monoclinic HfO2 in P21/c, W on Hf's site next to a vacancy of O, charge +1, spin 1/2, on the O site with 4 Hf at a mean 2.20 Å, about C1 symmetry, nucleus: Hf with 6 O at 2.03 to 2.25 Å, 3.38 Å from the atom with the most spin by DD-PBE0 on HSE06 geometries (remark: hardly checked against measurements for such a metal; the isotropic part lacks core polarization) → isotropic component of the ¹⁷⁷Hf hyperfine tensor -8.32 MHz, dipolar ¹⁷⁷Hf hyperfine coupling constant T (A∥ = a_iso + 2T) -1.23 MHz
ZrHfO4 in Pc, S_O, polar orthorhombic phase, Hf and Zr in alternate (001) planes, charge +3, spin 1/2, on the O site with 2 Hf and 1 Zr at a mean 2.11 Å, about C1 symmetry, nucleus: Hf with 7 O at 2.06 to 2.35 Å and 1 S at 2.97 Å, 2.97 Å from the atom with the most spin by DD-PBE0 on HSE06 geometries (remark: this charge is never the stable one; the isotropic part lacks core polarization) → isotropic component of the ¹⁷⁷Hf hyperfine tensor 9.13 MHz, dipolar ¹⁷⁷Hf hyperfine coupling constant T (A∥ = a_iso + 2T) 1.22 MHz